DFT results

When BN: monolayer hexagonal BN with 2 N removed, structure 951b6f is calculated with PBEsol, the energy referenced to the starting point is 1.48 eV.
We ran PBEsol on Si: silicon with 1 Ga, 1 N and 2 H added, and 1 Si removed, structure 5301a1 and found that its energy referenced to the starting point is 0.35 eV.
We ran PBEsol on Ge: the Ge(001) surface with 3 P and 3 H added, structure bea7df and found that its energy referenced to the starting point is -0.16 eV.
When HfO2: monoclinic HfO2 with 1 Ti added, and 1 Hf and 1 O removed, structure 3d77a7 is calculated with PBEsol, the energy referenced to the starting point is -0.57 eV.